DFT results

| Crystal | Symmetry | System | Method | Remark | Result |
|---|---|---|---|---|---|
| bare wurtzite ZnO(10-10) | - | surface Zn atom (bonded to 3 O, and to Cl of the adsorbate; 0.1 Å above the adsorbate-free surface's top heavy atom; one of 3 alike) beside the adsorbed product of the step TiCl3* → TiCl2* + Cl* (earlier: TiCl4 dissociates at its bond to Cl), coverage 0.75 per nm² | PBEsol ΔSCF on r2SCAN+rVV10 geometries | its lab check passed, but had no case like this; the product may have lower forms | zinc 2p3/2 core-electron binding energy shift (ΔCEBE) from the same level in the substrate 0.58 eV |
| MgO (magnesia) | Fm-3m | Ga_Mg–Ga_Mg pair, charge +1, spin 1/2, about C2v symmetry, nucleus: O with 1 Ga at 2.04 Å and 5 Mg at 2.11 to 2.19 Å, 4.74 Å from the atom with the most spin, mean of 2 alike | r2SCAN on HSE06 geometries | this charge is never the stable one; in a test radical the isotropic part was over 25% off the all-electron value | ¹⁷O hyperfine coupling (Axx + Ayy + Azz)/3 -13.2 MHz; ¹⁷O dipolar hyperfine coupling T (A∥ = a_iso + 2T) -0.56 MHz |
| clean Ru(0001) | - | band of the C-H stretch of CH3 bonded to Ru and Si (the 2nd highest in wavenumber of 3 such; one mode per cell) at the reacting site before the step Cl* + SiMe3* → SiMe3Cl (earlier: SiMe3Cl dissociates at its bond to Cl), 1.0 nm² cell | DFT-PBEsol | not checked against measurements | IR intensity per cell from the dynamic dipole normal to the surface 0.3 km/mol |
| quartz (silicon dioxide) | P3221 | Ge_Si–Cu_i pair, charge 0, spin 1/2, about C1 symmetry, nucleus: O with 2 Si at 1.65 to 1.66 Å and 1 Cu at 1.98 Å, 1.98 Å from the atom with the most spin | DFT-HSE06 | this charge is never the stable one | ¹⁷O principal hyperfine coupling constant (smallest in magnitude) -17.1 MHz; principal component of A(¹⁷O) with the second-largest magnitude -17.2 MHz; ¹⁷O principal hyperfine coupling constant (largest in magnitude) -26.2 MHz; core contribution to the ¹⁷O Fermi contact term 1.75 MHz |
| In-Zn-O in the amorphous phase (In:Zn at. ratio 1:1) | - | O vacancy holding one H (charge 0; as H on metal; the missing O was bonded to 1 In and 2 Zn; nearest metals Zn at 1.8 Å, Zn at 1.9 Å, In at 2.7 Å, Zn at 3.2 Å and Zn at 3.7 Å) | HSE06 on r2SCAN geometries | not checked against measurements; a learned potential made the glass; this form is never the stable one in HSE06 | standard deviation of the full EPR spectrum due to In, Ga and H hyperfine splittings 5.1 mT; standard deviation of the full EPR spectrum due to In, Ga and H hyperfine splittings excluding the largest-contributing nucleus 2.5 mT; PR_spin (fraction of cell, ≈160 atoms) 0.036 |
| Ga-Zn-O in the amorphous phase (Ga:Zn at. ratio 1:1) | - | Zn atom (bonded to 4 O; 3.64 Å from the defect) at an O vacancy holding one H (charge +1; as H on metal; the missing O was bonded to 1 Ga and 3 Zn; nearest metals Zn at 1.7 Å, Zn at 2.0 Å, Ga at 2.1 Å, Zn at 2.9 Å and Ga at 3.4 Å) | DFT-r2SCAN | not checked against measurements; a learned potential made the glass; without the cell's charged background, about 0.2 eV higher per unit of positive charge; with the core hole its sign may differ | Zn 1s XPS binding energy shift (initial-state approximation) referenced to the mean of all Zn sites in the defect-free film -0.06 eV; ΔEB(Zn 1s, initial state) with respect to the same site in the defect-free cell 0.05 eV |
| gas-phase dissociative ionization e⁻ + Co(CO)(NO)(NMe3) → Co(CO)(NMe3)⁺ + NO + 2 e⁻ | - | - | B2GP-PLYP-D3(BJ)//ωB97X-D3(BJ) | not checked against measurements; the double hybrid and the other functionals disagree | thermochemical onset at 0 K 6.50 eV |
| clean, distorted cubic TaN(100) surface | - | surface Ta atom (bonded to 5 N and H, and to C of the adsorbate; 0.6 Å below the adsorbate-free surface's top heavy atom) beside intact adsorbed AlMe2(OiPr), coverage 0.65 per nm² | RPBE ΔSCF on r2SCAN+rVV10 geometries | its lab check passed, but had no case like this; the thin slab distorts; the surface is metastable, as it has a lower form; the slab is probably too thin, so it may be 0.4 eV off; its calibration, in a metal, may not carry over | EB(Ta 4f7/2) (EF = 0, calibrated to one experimental line) 23.74 eV |
| a Si vacancy near the interface of SiO2 on Si0.75Ge0.25(110) strained to Si | - | 0.8 Å into the Si0.75Ge0.25 from interface 2, at a site bonded to 1 O + 3 Si, Fermi level at the VBM of Si0.75Ge0.25, against Si | DFT-r2SCAN | one site in one model; not converged with the cell's size; not checked against measurements | formation energy of the -2 charge state 4.07 eV |
| Al vacancy close to the SiO2/Al0.25Ga0.75N interface for the two polar orientations of Al0.25Ga0.75N | - | 3.1 Å into the Al0.25Ga0.75N from interface 1, the metal face, (0001), of Al0.25Ga0.75N against SiO2, at a site bonded to 4 N | TASK | one site in one model; not converged with the cell's size; the same calculation in HSE06 missed its lab check | defect effective U parameter centered on charge state -1 0.85 eV |
| V_Si near the interface of SiO2 on the polar faces of 4H-SiC, model 3 | - | 0.6 Å into the 4H-SiC from interface 1, the Si face, (0001), of 4H-SiC against SiO2, at a site bonded to 3 C + 1 O | DFT-HSE06 | one site in one model; the defect moves or rebonds away from this site; includes a wider rearrangement of the stack; its rebonding leaves an atom further out short of a bond; a broken-symmetry spin state; this method missed its lab check; includes rebonding | vertical transition level for charge +1 to +2 above the VBM of 4H-SiC 0.52 eV; E_relax after vertical transition (+1 → +2) 0.82 eV; total mass-weighted displacement, +2/+1 12.1 amu^½ Å |
| Al,H-codoped polar orthorhombic ZrO2 (Pca2₁) with Al on 3.12% of cation sites and H on 1.56% of anion sites | - | stress-free, one quasi-random Zr31AlO63H cell, uniform polarization reversal with the polar and spacer layers swapping roles | HSE06 on r2SCAN+rVV10 geometries | - | calculated Eg (at the transition state) 5.57 eV |